Calculations on tetragonal N₄Sc₄Zr in I4/m with r²SCAN yield a ρ_ab (phonon-limited, 300 K) of 23.59 μΩ cm, a phonon-induced electrical resistivity in the c direction at 300 K of 38.77 μΩ cm, an electron-phonon interaction constant lambda of 0.283 and an electron mean free path (EMFP) at 300 K of 8.673 nm. With LDA, we obtain for orthorhombic La₂Pb₃Pt in Imm2 (remark: doubtful: it includes the strain energy of another functional's geometry) a heat of formation of -0.5 eV per atom. With HSE06, we obtain for Hf3VSi4 in Pmmm a heat of formation of -0.4 eV per atom. Calculations on tetragonal Co₂Y₃Zn in P4/mmm with r²SCAN yield an electronic DOS in a window of about ±0.2 eV centered on the Fermi energy of 0.632 states/eV per atom, a spin polarization near the Fermi level of 12.19 % and a largest single-site spin moment (m_max) of 1.416 μB. Calculations on L12 Au₃Cu (+3.6% shear, axes [110] and [001]) with MS2 yield a calculated band gap of 0.0 eV. When unstrained Au3Cu (ordered L1_2, Pm-3m) is measured, the band gap is 0 eV (metallic, no gap). With PET-OMAD-S (machine-learned potential), we obtain for trigonal Be₅CdTe₆ in P31m a mean atomic volume of 24 A^3/atom. With MACE-MPA-0 (machine-learned potential), we obtain for rhombohedral Al₂Bi₃GaH₃Rb₃ in R3 a heat of formation of -0.3 eV per atom. Calculations on rhombohedral Al₆O₁₂Te in R-3 with SevenNet-l3i5 (machine-learned potential) yield an elastic stiffness c44 of 133.8 GPa, a Voigt-Reuss-Hill Poisson ratio ν_VRH of 0.279, an aggregate compressional wave velocity V_P of 8.636 km s⁻¹, a speed of sound (shear waves, polycrystal) of 4.778 km s⁻¹ and a Debye temperature Θ_D from the average sound velocity of 752.9 K. Calculations on CuIn4AlTe8 in P-42m with LDA yield a heat of formation of -0.3 eV per atom. Calculations on tetragonal BeLi₂SnTe₄ in I-4 with rMGGAC yield a hole conductivity effective mass (directional harmonic mean) of 0.496 m_e. Calculations on LaIn2BiTe4 in P2/m with PBEsol (remark: without LO-TO splitting) yield a highest Γ-point phonon frequency of 137 cm^-1. Calculations on trigonal CuLaPt₂Si₂ in P-3m1 (fixed LaPt₂PdSi₂ cell) with r2SCAN+SOC yield an electronic DOS in a window of about ±0.2 eV centered on the Fermi energy of 0.488 states/eV per atom.